Ga₂O₃ in the amorphous phase, Ga atom (bonded to 4 O; 2.76 Å from the defect) at an O vacancy with one H 2.1 Å away (charge -1; as H on metal; the missing O was bonded to 3 Ga; the metals nearest to the vacant site are Ga at 1.4 Å, Ga at 1.6 Å, Ga at 2.2 Å, Ga at 3.2 Å and Ga at 3.6 Å) by DFT (r2SCAN) (remark: such values missed their lab check; a learned potential made the glass; metals trap two of the electrons; the sign means little, as η is near 1) => ⁷¹Ga C_Q 19.1 MHz, η (EFG) 0.92
MoN (Pnma, No. 62), vanadium diffusion via vacancies, on the Mo site, paired with a V_Mo, axes b < c < a by DFT (r2SCAN) (remark: not checked against measurements; the perfect host can distort, which makes this less sure) => solute–vacancy binding enthalpy at 0 K (positive when the pair is bound) 0.00 eV
gas-phase protolysis Cu(hfac)(cod) + HI → Cu(cod)I + Hhfac, Hhfac: hexafluoroacetylacetone (enol), cod: 1,5-cyclooctadiene, hfac: hexafluoroacetylacetonate by ωB97X-D3(BJ) => entropy of activation at 298 K with respect to the free reactants (singlet channel, 1 bar standard state) -146.5 J/(mol K), ZPE correction to the singlet barrier height measured from the isolated reactants -0.6 kJ/mol
wurtzite AlN (P6₃mc, No. 186), substitutional vanadium impurity at the aluminum site, most favourable atomic arrangement for each defect charge by DFT (r2SCAN) (remark: not checked against measurements) => lowest principal elastic dipole moment at charge 0 (positive sign: defect expands the lattice) 2.7 eV, intermediate eigenvalue of the elastic dipole tensor in charge state 0 (positive for lattice expansion) 5.8 eV, largest eigenvalue of the defect force-dipole tensor at charge 0 (positive when the defect expands the lattice) 5.8 eV
the reaction Ru(CO)4* → Ru(CO)3* + CO* on Ru(0001) precovered with 7.9 NH per nm², 1.02 nm² cell by rev-vdW-DF2 (remark: this method missed its lab check on clean surfaces' barriers; a ligand is bound by another atom than usual; the layer rearranges into a higher form than its reference, and a lower one may exist) => intrinsic activation energy of the surface step, from the adsorbed reactant 0.18 eV
ferroelectric LiNbO3 (R3c), Ni on Nb's site, in the growth that favours it most, with chemical potentials relative to the elements of -1.31 eV for Ni and -7.72 eV for Nb by r2SCAN with HSE06 band edges (remark: not checked against measurements) => defect formation enthalpy with the Fermi energy at midgap 2.18 eV
(111)-oriented SrF₂ surface, reaction SrBr* + F* + SiBr4(g) → SrBr2* + SiFBr3(g) at a top Sr atom (originally bonded to 7 F), 1.29 nm^2 surface supercell by RPBE//r2SCAN+rVV10 (remark: not checked against measurements; a state may be metastable) => reaction energy of ligand uptake -0.39 eV
HfO₂ on Si(001) with an interfacial SiO₂ layer, O atom (bonded to 2 Si at 1.60 Å with an angle of 152°; 2.6 Å from the defect's centre; 2.9 Å into the amorphous SiO2 from the SiO2/HfO2 interface nearest the channel's upper face) at interstitial O (charge 0; 1.1 Å into the amorphous SiO2 from the Si/SiO2 interface at the channel's upper face) in a stack by HSE06 ΔSCF (remark: atoms' shifts narrowly missed their lab check; one small model of the interface; atoms move off their sites) => O 1s core-level shift (CLS) referenced to the mean binding energy within the a-SiO₂ on the channel's upper side in the absence of the defect -0.04 eV
wurtzite InN, substitutional calcium impurity at the indium site by hybrid DFT (HSE06) => shortest Ca–N bond length, q = 0 2.29 angstrom, off-center displacement of Ca (charge state 0) 0.08 angstrom
zinc-blende AsGa (F-43m, No. 216), complex formed by a substitutional silicon impurity at the arsenic site and a vacancy on the arsenic sublattice, charge +1, spin 1/2, about Cs symmetry, nucleus: Ga with 1 Si at 2.35 Å and 2 As at 2.42 Å, 4.32 Å from the atom with the most spin by hybrid DFT (HSE06) (remark: this charge is never the stable one) => Voronoi atomic spin population ρ 0.077 electrons, PAW-sphere s spin population of the atom 0.002 electrons, p-projected spin magnetization within the atom's PAW sphere 0.026 electrons, d contribution to the site's PAW-sphere spin magnetisation 0.001 electrons
gas-phase reaction WOCl₄ + PH₃ → WO(PH₂)Cl₃ + HCl by CCSD(T)//ωB97X-D3(BJ) (remark: the same calculation in ωB97M-V missed its lab check on activation energies; its basis overbinds saddles with such heavy atoms, so the barrier is probably too low) => enthalpy barrier at 298 K with respect to the free reactants on the singlet potential energy surface 68.5 kJ/mol
amorphous In-Ga-Zn-O (In:Ga:Zn = 1:2:1), O atom (bonded to 1 In, 1 Ga and 1 Zn; 2.73 Å from the defect) at interstitial H (charge -1; as H on metal; nearest metals Zn at 1.7 Å, Ga at 1.9 Å, Zn at 2.4 Å, Ga at 2.5 Å and In at 3.4 Å) by LAK on r2SCAN geometries (remark: such values missed their lab check; a learned potential made the glass; usually not the lowest form at this charge) => ¹⁷O NMR quadrupolar coupling parameter C_Q 4.71 MHz
Si on Mo's site in amorphous Mo2C, mean over sites by RPBE on r2SCAN geometries (remark: not checked against measurements; a learned potential made the glass; some hops differ from the host atom's; only 2 sites gave a value; sites were chosen for an easy hop of the host's atom) => Ea(vacancy hop) − Ea(Mo self-hop), from barrier difference minus vacancy binding -0.51 eV
B₄Ta₃ (Immm, No. 71) by r2SCAN + Boltzmann transport (remark: this method missed its lab check) => a-axis electron mean free path at 295 K, ρλ/ρph 11.6 nm, electron mean free path in the b direction at 295 K, as the ρλ product over the electron-phonon resistivity 10.8 nm, electron mean free path in the c direction at 295 K, as the ρλ product over the electron-phonon resistivity 11.4 nm, current-weighted electron MFP along a at 295 K 12.2 nm, current-weighted electron mean free path along the b axis at 295 K 11.7 nm, c-axis electron mean free path at 295 K (current-weighted average) 12.1 nm
Sn_Ga-F complex near the a-HfO₂/a-InGaZnO₄ interface, d_int = 6.2 Å (in a-InGaZnO₄, from interface #1) by hybrid DFT (HSE06) (remark: one site in one model; not checked against measurements) => binding energy of F relative to interstitial F at 5.0 Å into the amorphous InGaZnO₄, positive for bound, EF at the a-InGaZnO₄ VBM 0.12 eV, energy to release F to an interstitial site 5.0 Å into amorphous InGaZnO₄, Fermi level at mid-gap of amorphous InGaZnO₄ 0.12 eV, F dissociation energy to interstitial F 5.0 Å into a-InGaZnO₄, EF at the CBM of a-InGaZnO₄ 0.12 eV
gas-phase reaction TiCl₄ + PH₃ → Ti(PH₂)Cl₃ + HCl by r2SCAN-D4//ωB97X-D3(BJ) (remark: the same calculation in ωB97M-V missed its lab check on activation energies) => enthalpy barrier at 298 K with respect to the free reactants on the singlet potential energy surface 137.0 kJ/mol
cubic BN (F-43m) with C on 1.56% of the B sites (1.3×10²¹ cm⁻³), periodic array of neutral dopants, at the undoped r2SCAN lattice, site symmetry 3m, no spin-orbit coupling by LAK on r2SCAN geometries (remark: not checked against measurements) => computed majority-spin in-gap impurity band centroid above the valence band edge 3.49 eV, computed lower edge of the spin-up (majority) impurity band in the bandgap relative to EV 3.31 eV, computed majority-spin in-gap impurity band maximum above the valence band edge 3.56 eV, in-gap impurity band filling (majority spin) 100 %, weight of the majority-spin in-gap impurity states on the C site 46 %, combined contribution of the sites adjacent to the C dopant to the spin-majority defect band in the gap 33 %
aqueous [Co(C3H2O4)(OH)(H2O)3], octahedral, singlet, ligand bound by 2 carboxyl O; ligand, in any protonation state: malonate by ωB97M-V/SMD//B3LYP-D4 with 12 explicit outer waters => total IAO charge of the explicit outer hydration shell 0.06 e
SiO₂ (amorphous, Si:OH = 6:1, model formula Si₃₆O₇₅H₆), one NH3 molecule, at one cell's bottleneck, in a ring of 11 Si and 11 O atoms, centred 2.21 Å from the nearest atom of the undisturbed glass, closest contact H to O 2.02 Å by rev-vdW-DF2 on r2SCAN+rVV10 geometries (remark: not checked against measurements; the glass is a bond-switching model; a lower path may be missing) => gas permeation barrier, taken as the maximum insertion energy along the easiest path through the glass with respect to the free gas 0.43 eV, activation energy for diffusion, from the most stable site to the top of the easiest path through the glass 1.34 eV
SiH₂Br₂* dissociation into SiHBr₂* and H* on the Si-terminated C49-TiSi₂(021) surface (a < c < b) by RPBE//rev-vdW-DF2 (remark: the path may rise further; only an estimate, as no saddle converged) => ETS − E(gas-phase reactant) 0.85 eV
monoclinic O₂Zr (P2₁/c, No. 14), complex formed by a substitutional nitrogen impurity at the oxygen site and a substitutional titanium impurity at the zirconium site, most favourable atomic arrangement for each defect charge by hybrid DFT (HSE06) (remark: not checked against measurements) => minimum principal component of the elastic dipole tensor, charge state -1, Fermi level at the valence band maximum (positive for expansion) -9.2 eV, second-largest principal value of the elastic dipole tensor Pij at q = -1 with the Fermi level at the valence band edge (positive sign for expansion) -5.0 eV, largest principal value of the elastic dipole tensor in charge state -1 with the Fermi level at the VBM (positive for lattice expansion) -2.4 eV
rock-salt MgO, substitutional silver impurity at the magnesium site, N↑ − N↓ equivalent to 1 μB at q = +2 and 2 μB at q = +1 by HISS (remark: the carrier changes its orbital on the way; such barriers missed their lab check, and real ones can be far lower) => classical h⁺ capture barrier (CCD curve crossing, q_initial = +1) 0.08 eV, nonradiative hole capture barrier in the Marcus approximation, charge state +1 before capture 0.09 eV
amorphous Ga-Zn oxide (Ga:Zn = 1:2), Ga atom (bonded to 4 O; 3.92 Å from the defect) at an O vacancy with one H 2.6 Å away (charge -1; as H on metal; the missing O was bonded to 4 Zn; the metals nearest to the vacant site are Zn at 1.5 Å, Zn at 1.6 Å, Zn at 1.8 Å, Zn at 2.1 Å and Zn at 3.5 Å) by HSE06 on r2SCAN geometries (remark: such values missed their lab check; a learned potential made the glass; metals trap two of the electrons, and in HSE06 such forms are almost never as stable as charge +1; the sign means little, as η is near 1) => ⁷¹Ga C_Q 13.5 MHz
the second transition state in the aqueous cleavage of the Al-O bond of AlCl2(H2O)-OAl(OH)2(H2O) (a cluster model of Al2O3) by H2O2 (keeping its O-O bond), 3 further explicit waters, etchant at 1 mol/L, a path on which the metal first binds the new group; at this point: Al-O breaks by B3LYP-D4/C-PCM => Al–O distance to the leaving group 2.649 angstrom, imag. freq. (abs. value) 94 cm⁻¹